{"compound": "HfSnO4", "space_group": "Cmmm", "system": "neutral Sn-on-Hf antisite, 24-atom cell, from the pure elements", "method": "PBE", "remark": "doubtful", "ΔE_f [eV]": 5.85}
{"compound": "ordered ZrSe0.5Te1.5", "space_group": "P3m1", "system": "neutral vacant Se site (VSe), 24-atom host supercell, chemical potentials taken from the elemental phases", "method": "PBE+D3(BJ)", "ΔE_f [eV]": 3.75}
{"compound": "YGe2NbO8", "space_group": "I-4", "system": "neutral Nb interstitial, 24-atom cell, from the pure elements", "method": "MACE-MPA-0 (machine-learned potential)", "ΔE_f [eV]": 2.12}
{"compound": "A15 Mo3Al", "space_group": "Pm-3n", "system": "neutral H interstitial, 32-atom cell, Mo-rich", "method": "WC", "remark": "doubtful: it includes the strain energy of another functional's geometry", "ΔE_f [eV]": 0.12}
{"compound": "MoSi2", "space_group": "Fmmm", "system": "neutral Si-on-Mo antisite (SiMo), biaxially strained by +0.75% in the (110) plane, supercell of 27 atoms, silicon-rich", "method": "AM05", "remark": "doubtful: it includes the strain energy of another functional's geometry", "ΔE_f [eV]": 2.91}
{"compound": "Hf2Ti4C3N3", "space_group": "C2", "system": "neutral vacant C site (VC) (site 2 of 3), 36-atom host supercell, chemical potentials taken from the elemental phases", "method": "r2SCAN", "ΔE_f [eV]": 1.22}
{"compound": "TaWS3Se", "space_group": "P3m1", "system": "neutral vacant Se site (VSe), 24-atom host supercell, chemical potentials taken from the elemental phases", "method": "SevenNet-l3i5 (machine-learned potential)", "remark": "doubtful: it includes the strain energy of another functional's geometry", "ΔE_f [eV]": 2.22}
{"compound": "Cs3RbBr2I2", "space_group": "R-3m", "system": "neutral vacant I site (VI), 32-atom host supercell, chemical potentials taken from the elemental phases", "method": "r2SCAN", "remark": "doubtful: it includes the strain energy of another functional's geometry", "ΔE_f [eV]": 3.94}
{"compound": "Al2AsSb", "space_group": "R3m", "system": "neutral H interstitial, 28-atom cell, from the pure elements", "method": "PBE", "remark": "doubtful: it includes the strain energy of another functional's geometry", "ΔE_f [eV]": 1.05}
{"compound": "ordered Hg0.5Zn0.5Te", "space_group": "P-4m2", "system": "neutral vacant Zn site (VZn), 32-atom host supercell, chemical potentials taken from the elemental phases", "method": "PBE+D3", "remark": "doubtful: it includes the strain energy of another functional's geometry", "ΔE_f [eV]": 1.26}
{"compound": "ordered LiCl0.5I0.5", "space_group": "R-3m", "system": "neutral I-on-Cl antisite (ICl), 28-atom host supercell, chemical potentials taken from the elemental phases", "method": "MACE-MPA-0 (machine-learned potential)", "ΔE_f [eV]": 1.16}
{"compound": "NaFeN", "space_group": "Cmc21", "system": "neutral Fe vacancy, under -1% of biaxial strain in the (10-10) plane (on the ordered crystal's own axes), 24-atom cell, from the pure elements", "method": "PET-OMat-S (machine-learned potential)", "ΔE_f [eV]": 1.17}
{"compound": "thortveitite-type Y2Si2O7", "system": "neutral vacant O site (VO) (site 2 of 3), 33-atom host supercell, chemical potentials taken from the elemental phases", "method": "SevenNet-l3i5+D3(BJ) (machine-learned potential)", "ΔE_f [eV]": 6.02}
{"compound": "1T-TiSe2", "system": "neutral Li at an interstitial site (Li_i), supercell size: 27 atoms, chemical potential limit: Se-rich", "method": "r2SCAN+rVV10", "remark": "doubtful: it includes the strain energy of another functional's geometry", "ΔE_f [eV]": -1.66}
{"compound": "Cs3P2Cl9", "space_group": "P-3m1", "system": "neutral vacant P site (VP), 28-atom host supercell, chemical potentials taken from the elemental phases", "method": "PBEsol", "ΔE_f [eV]": 3.06}
{"compound": "Ga4Al2P5N", "space_group": "C2", "system": "neutral Ga interstitial, 36-atom cell, from the pure elements", "method": "PET-OMAD-S (machine-learned potential)", "ΔE_f [eV]": 2.38}
{"compound": "ordered Ge0.25Si0.75", "space_group": "Pmn2_1", "system": "neutral vacant Ge site (VGe), biaxially strained by +1.5% in the (001) plane, supercell of 32 atoms, silicon-rich", "method": "AM05", "remark": "doubtful: it includes the strain energy of another functional's geometry", "ΔE_f [eV]": 3.94}
{"compound": "ordered Sn0.1Ge0.6Si0.3", "space_group": "R3m", "system": "neutral O at an interstitial site (O_i), 30-atom host supercell, chemical potentials taken from the elemental phases", "method": "r2SCAN", "ΔE_f [eV]": -2.31}
{"compound": "GaP", "system": "neutral Ga-on-P antisite (GaP), supercell size: 32 atoms, chemical potential limit: P-rich", "method": "PET-OMat-S+D3(BJ) (machine-learned potential)", "ΔE_f [eV]": 3.45}
{"compound": "Ca3SnSe4", "space_group": "Pmmm", "system": "neutral Ca-on-Sn antisite (CaSn), 32-atom host supercell, chemical potentials taken from the elemental phases", "method": "r2SCAN", "ΔE_f [eV]": -3.91}
{"compound": "MoSSe", "space_group": "P-6m2", "system": "neutral S-on-Mo antisite (SMo) (next to 6 Se), 24-atom host supercell, chemical potentials taken from the elemental phases", "method": "LDA", "remark": "doubtful: it includes the strain energy of another functional's geometry", "ΔE_f [eV]": 4.91}
{"compound": "A15 Nb3Pt", "space_group": "Pm-3n", "system": "neutral H at an interstitial site (H_i), supercell size: 32 atoms, chemical potential limit: Pt-rich", "method": "r2SCAN", "remark": "doubtful: it includes the strain energy of another functional's geometry", "ΔE_f [eV]": 0.26}
{"compound": "CuAu-type In0.5Ga0.5As", "system": "neutral In-on-Ga antisite (InGa), 32-atom host supercell, chemical potentials taken from the elemental phases", "method": "MACE-MPA-0 (machine-learned potential)", "ΔE_f [eV]": 0.18}
{"compound": "ordered Sn0.125Ge0.875", "space_group": "P-43m", "system": "neutral O at an interstitial site (O_i), supercell size: 32 atoms, chemical potential limit: Ge-rich", "method": "PBE", "ΔE_f [eV]": -1.43}